{"compound": "NbRh3", "space_group": "Pm-3m", "system": "-3% biaxial strain in the (111) plane, other dimensions held", "method": "DFT-r2SCAN", "N(E) within ~0.2 eV of EF [states/eV per atom]": 0.483, "average vF [10⁵ m/s]": 5.913, "mean in-plane stress (negative in compression) [GPa]": -24.46}